With SevenNet-l3i5 (machine-learned potential), we obtain for SnSi7 (#215) a bulk modulus of 76 GPa.
Calculations on B3 MgO with PBEsol yield a bulk modulus of 122 GPa. In the lab, MgO (Fm-3m) shows a bulk modulus of 163 GPa (300 K, adiabatic).
Calculations on α-Fe with rev-vdW-DF2 yield a bulk modulus of 208 GPa. Measurements on it find a bulk modulus of 173 GPa (α, bcc, single crystal, 298 K, derived from measured single-crystal elastic constants).
With SevenNet-l3i5 (machine-learned potential), we obtain for TiPbO2Te (#99) a bulk modulus of 67 GPa.
Calculations on TiNiSi (F-43m) with PBEsol yield a bulk modulus of 173 GPa.
Calculations on Ga3InS4 (#156) (on the lattice of InGa3Se4) with PBE+D3(BJ) yield a bulk modulus of 12 GPa.
Calculations on L10 PdZn (P4/mmm) with PBE yield a bulk modulus of 141 GPa.
With PBEsol, we obtain for WSi (#65) a bulk modulus of 236 GPa.
Calculations on ZnMg3SSe3 (#160) with PBE yield a bulk modulus of 50 GPa.
Calculations on Cd7SSe2Te4 (#8) with Stillinger-Weber (force field) yield a bulk modulus of 48 GPa.
Calculations on TaVO4 (#65) with PBE yield a bulk modulus of 203 GPa.
With PET-OMAD-S+D3(BJ) (machine-learned potential), we obtain for As2Te2ClI (#156) a bulk modulus of 37 GPa.
With PBEsol, we obtain for NbTaK2O6 (#225) a bulk modulus of 197 GPa.
Calculations on rock-salt MgS with PBEsol yield a bulk modulus of 79 GPa. In experiments on MgS (Fm-3m), the bulk modulus is 78.9 GPa.
Calculations on NbRuSr2O6 (#123) with SevenNet-0 (machine-learned potential) yield a bulk modulus of 158 GPa.
With MACE-MPA-0 (machine-learned potential), we obtain for GaBPSb (#25) (remark: doubtful: the cell is unstable against strain in DFT) a bulk modulus of 78 GPa.